{"formula": "TiRuAs", "sg": "Pnma", "xc": "DFT (r2SCAN)", "bare conduction-electron plasma energy E_p [eV]": 2.57, "smallest principal value of unscreened ħω_p [eV]": 2.22, "energy of the lowest plasmon mode [eV]": 22.25, "solar absorptance α_s (opaque) [%]": 45, "light transmittance τ_v of a 10 nm layer [%]": 19, "hyperbolic bandwidth [eV]": 0.00}